Computed values

According to DFT-r2SCAN, tetragonal AuY2O4 (space group I4/mmm, No. 139) has an Au–O nearest-neighbor distance of 2.03 Å and an Y–O nearest-neighbor distance of 2.29 Å. According to DFT-HSE06, monoclinic TaEu2CeO6 (space group P2_1/c, No. 14) has a calculated VBM–CBM gap of 2.15 eV. According to r²SCAN+rVV10, Co(C2H8N2)(C2O4) (space group P-1) has a first-order pressure coefficient of the electronic gap of -18.9 meV/GPa, a calculated dE_g/d ln V of 0.51 eV, a calculated direct band gap deformation potential ∂Eg,dir/∂ln V of 0.49 eV, a normalized volume derivative of the magnetic moment, (V/M)(dM/dV) of -0.01 and a K of 27.1 GPa. According to DFT-r2SCAN, EuZnSn (space group Pnma) has a principal EFG component Vzz at the Eu site of 2.88 ×10²¹ V/m², an EFG asymmetry parameter η at the Eu site of 0.17, a magnitude of the Eu quadrupole coupling constant of 62.9 MHz, a highest nuclear quadrupole resonance frequency of europium of 18.8 MHz, a principal EFG component Vzz at the Zn site of 2.87 ×10²¹ V/m² and an EFG asymmetry parameter η at the Zn site of 0.17. At the DFT-r2SCAN level, hexagonal Sn3Mg6Ba2 (space group P-62m, No. 189) shows a principal EFG component Vzz at the Ba site of -2.19 ×10²¹ V/m², an EFG asymmetry parameter η at the Ba site of 0.00, a magnitude of the Ba quadrupole coupling constant of 12.5 MHz, a highest nuclear quadrupole resonance frequency of barium of 6.26 MHz, a principal EFG component Vzz at the Sn site of -6.95 ×10²¹ V/m² and an EFG asymmetry parameter η at the Sn site of 0.23. According to r²SCAN shifted to the HSE06 gap, monoclinic AlAg3S3 (space group P2_1/c, No. 14) has a calculated blueshift of the absorption onset from the bandgap of 0.48 eV, a photon energy hν at the 10 per micron onset of direct absorption of 3.04 eV, an α at 589 nm (direct transitions only) of 1.7 per μm and an ideal solar conversion efficiency of a 0.5 micron thick PV cell without phonon-assisted absorption of 17.0 %. According to r²SCAN+rVV10 shifted to the HSE06 gap, rhombohedral CdSrAsI (space group R-3m, No. 166) has a calculated blueshift of the absorption onset from the bandgap of 0.47 eV, a photon energy hν at the 10 per micron onset of direct absorption of 2.07 eV, an α at 589 nm (direct transitions only) of 10 per μm and an ideal solar conversion efficiency of a 0.5 micron thick PV cell without phonon-assisted absorption of 18.2 %. At the DFT-r2SCAN level, hexagonal InRhTb (space group P-62m, No. 189) shows a volume-normalised absorption cross-section of a small spherical particle in water over 400–700 nm of 16 μm²/μm³ and a volume-normalised absorption cross-section of a small spherical particle in water over 700–1350 nm of 6.4 μm²/μm³. At the DFT-r2SCAN level, orthorhombic Sn2IrTi8 (space group Immm, No. 71) shows a Sn 5p electron count per atom (filled states) of 3.3 and a barycentre of the filled part of the Sn 5p band referenced to the Fermi energy of -3.23 eV. According to r²SCAN+U, triclinic Co3Fe4P6O24 (space group P-1, No. 2) has a density of states effective mass for electrons of 18 m0, a NC (300 K) of 1.9e+21 cm^-3, an energy separation to the next conduction band of the same spin of 0.13 eV, a density-of-states mass md* for holes of 15 m0, a valence band effective density of states Nv at 300 K of 1.4e+21 cm^-3 and a splitting between the top valence band and the next same-spin band of 0.15 eV. At the r²SCAN+U level, tetragonal Cr2Ba2RbF11 (space group I4/mmm, No. 139) shows a Rb 4p electron count per atom (filled states) of 6.0, an occupied Rb 4p band center relative to the valence band maximum of -8.58 eV, a Ba 5p electron count per atom (filled states) of 5.9, an occupied Ba 5p band center relative to the valence band maximum of -10.50 eV, a Cr 3d electron count per atom (filled states) of 3.9 and an occupied Cr 3d band center relative to the valence band maximum of -2.00 eV. At the DFT-r2SCAN level, tetragonal europium dicarbide (space group I4/mmm, No. 139) shows a normalized volume derivative of the magnetic moment, (V/M)(dM/dV) of 0.08 and a K of 56.3 GPa.